Simulation summary

r2SCAN+rVV10 predicts that one H2O molecule in reduced-density amorphous SiO$_2$ (at one cell's bottleneck, centred 3.12 Å from the nearest atom of the undisturbed glass, closest contact H to O 2.25 Å, at the transition state) (remark: the glass is a bond-switching model; a lower path may be missing) has a Bader charge q$_{mol}$ of the molecule of -0.02 e, a maximum bond length in the molecule of 0.967 Å, a Δr$_{max}$ of the host atoms of 0.04 Å and a strain energy stored in the glass of 0.01 eV. r2SCAN+rVV10 gives one H2 molecule in Si$_4$O$_5$N$_2$ with an amorphous structure (at one cell's lowest site, centred 2.83 Å from the nearest atom of the undisturbed glass, closest contact H to O 2.67 Å, at rest) (remark: a learned potential made the glass) a Bader charge q$_{mol}$ of the molecule of 0.01 e, a molecular bond distance d$_{mol}$ of 0.747 Å, a Δr$_{max}$ of the host atoms of 0.04 Å and a strain energy stored in the glass of 0.00 eV. r2SCAN+rVV10 gives one CH4 molecule in OSG (SiCOH) with two methyl groups per three Si atoms (modeled as Si$_{27}$C$_{18}$O$_{45}$H$_{54}$) (at one cell's lowest site, centred 2.68 Å from the nearest atom of the undisturbed glass, closest contact H to H 2.36 Å, at rest) (remark: the glass is a bond-switching model) a Bader charge q$_{mol}$ of the molecule of 0.00 e, a maximum bond length in the molecule of 1.092 Å, a Δr$_{max}$ of the host atoms of 0.21 Å and a strain energy stored in the glass of 0.02 eV. r2SCAN+rVV10 predicts that one H2O molecule in non-crystalline SiCN hydrogenated to 39 at.% H (cell formula Si$_{36}$N$_{22}$C$_{28}$H$_{54}$) (at one cell's bottleneck, centred 2 Å from the nearest atom of the undisturbed glass, closest contact H to H 1.92 Å, at the transition state) (remark: the glass is a bond-switching model; for the intact gas, which may also react with the glass) has a Bader charge q$_{mol}$ of the molecule of -0.03 e, a maximum bond length in the molecule of 0.968 Å, a Δr$_{max}$ of the host atoms of 0.29 Å and a strain energy stored in the glass of 0.08 eV. r2SCAN+rVV10 predicts that one H2 molecule in B- and P-doped silica glass with B:P:Si = 3:2:14 (simulated as Si$_{28}$B$_6$P$_4$O$_{75}$) (at one cell's lowest site, centred 3.06 Å from the nearest atom of the undisturbed glass, closest contact H to O 2.73 Å, at rest) (remark: the glass is a bond-switching model) has a Bader charge q$_{mol}$ of the molecule of 0.01 e, a molecular bond distance d$_{mol}$ of 0.747 Å, a Δr$_{max}$ of the host atoms of 0.05 Å and a strain energy stored in the glass of 0.00 eV. r2SCAN+rVV10 gives one H2 molecule in hydrogenated amorphous carbon (a-C:H) with 36% H (modelled as C96H54) (at one cell's bottleneck, centred 1.87 Å from the nearest atom of the undisturbed glass, closest contact H to H 1.81 Å, at the transition state) (remark: the glass is a bond-switching model) a Bader charge q$_{mol}$ of the molecule of 0.00 e, a molecular bond distance d$_{mol}$ of 0.740 Å, a Δr$_{max}$ of the host atoms of 0.13 Å and a strain energy stored in the glass of 0.04 eV. r2SCAN+rVV10 predicts that one CO2 molecule in amorphous Si$_{36}$O$_{75}$H$_6$ cell representing SiO$_2$ with one OH per six silicon atoms (at one cell's bottleneck, in a ring of 10 Si and 10 O atoms, centred 1.91 Å from the nearest atom of the undisturbed glass, closest contact O to H 2.18 Å, at the transition state) (remark: the glass is a bond-switching model) has a Bader charge q$_{mol}$ of the molecule of -0.06 e, a maximum bond length in the molecule of 1.169 Å, a Δr$_{max}$ of the host atoms of 0.85 Å and a strain energy stored in the glass of 0.56 eV. r2SCAN+rVV10 gives one HF molecule in hydrogenated amorphous silicon nitride (SiN:H) with 20% H (modelled as Si44N62H26) (at one cell's lowest site, centred 2 Å from the nearest atom of the undisturbed glass, closest contact H to N 1.57 Å, at rest) (remark: the glass is a bond-switching model; for the intact gas, which may also react with the glass) a Bader charge q$_{mol}$ of the molecule of -0.09 e, a molecular bond distance d$_{mol}$ of 0.999 Å, a Δr$_{max}$ of the host atoms of 0.41 Å and a strain energy stored in the glass of 0.19 eV. r2SCAN+rVV10 predicts that one CO molecule in amorphous Si$_{40}$O$_{40}$N$_{18}$C$_{10}$H$_{14}$ cell representing SiOCN with 11 at.% H (at one cell's lowest site, centred 3.15 Å from the nearest atom of the undisturbed glass, closest contact O to H 2.95 Å, at rest) (remark: the glass is a bond-switching model; for the intact gas, which may also react with the glass) has a Bader charge q$_{mol}$ of the molecule of 0.00 e, a molecular bond distance d$_{mol}$ of 1.137 Å, a Δr$_{max}$ of the host atoms of 0.02 Å and a strain energy stored in the glass of 0.00 eV. r2SCAN+rVV10 gives one Cl2 molecule in amorphous hydrogenated silicon carbide (a-SiC:H) containing 42 at.% hydrogen (Si$_{40}$C$_{44}$H$_{60}$ model) (at one cell's lowest site, centred 2.26 Å from the nearest atom of the undisturbed glass, closest contact Cl to H 2.22 Å, at rest) (remark: the glass is a bond-switching model; for the intact gas, which may also react with the glass) a Bader charge q$_{mol}$ of the molecule of -0.28 e, a molecular bond distance d$_{mol}$ of 2.064 Å, a Δr$_{max}$ of the host atoms of 0.48 Å and a strain energy stored in the glass of 0.33 eV. r2SCAN+rVV10 gives one CH4 molecule in amorphous SiBCN with 8% H (modelled as Si28B24N54C8H10) (at one cell's bottleneck, in a ring of 4 Si, 3 B and 7 N atoms, centred 1.54 Å from the nearest atom of the undisturbed glass, closest contact H to B 1.56 Å, at the transition state) (remark: the glass is a bond-switching model; for the intact gas, which may also react with the glass) a Bader charge q$_{mol}$ of the molecule of -0.04 e, a maximum bond length in the molecule of 1.105 Å, a Δr$_{max}$ of the host atoms of 0.98 Å and a strain energy stored in the glass of 1.72 eV. r2SCAN+rVV10 predicts that one HCl molecule in amorphous organosilica (SiCOH) with a quarter of its siloxane linkages replaced by Si-CH$_2$-Si (represented by Si$_{32}$C$_{16}$O$_{48}$H$_{32}$) (at one cell's lowest site, centred 2.61 Å from the nearest atom of the undisturbed glass, closest contact H to O 2.00 Å, at rest) (remark: the glass is a bond-switching model) has a Bader charge q$_{mol}$ of the molecule of -0.01 e, a molecular bond distance d$_{mol}$ of 1.299 Å, a Δr$_{max}$ of the host atoms of 0.26 Å and a strain energy stored in the glass of 0.04 eV. r2SCAN+rVV10 gives one H2 molecule in PSG with a 1:8 P:Si atomic ratio (modeled as Si$_{32}$P$_4$O$_{74}$) (at one cell's lowest site, centred 3.06 Å from the nearest atom of the undisturbed glass, closest contact H to O 2.70 Å, at rest) (remark: the glass is a bond-switching model) a Bader charge q$_{mol}$ of the molecule of 0.01 e, a molecular bond distance d$_{mol}$ of 0.747 Å, a Δr$_{max}$ of the host atoms of 0.01 Å and a strain energy stored in the glass of 0.00 eV. r2SCAN+rVV10 predicts that one Cl2 molecule in non-crystalline SiCN hydrogenated to 21 at.% H (cell formula Si$_{46}$N$_{32}$C$_{26}$H$_{28}$) (at one cell's lowest site, centred 2.22 Å from the nearest atom of the undisturbed glass, closest contact Cl to H 2.02 Å, at rest) (remark: the glass is a bond-switching model; for the intact gas, which may also react with the glass; the gas is partly an ion, which semilocal DFT favours) has a Bader charge q$_{mol}$ of the molecule of -0.35 e, a molecular bond distance d$_{mol}$ of 2.122 Å, a Δr$_{max}$ of the host atoms of 0.36 Å and a strain energy stored in the glass of 0.30 eV.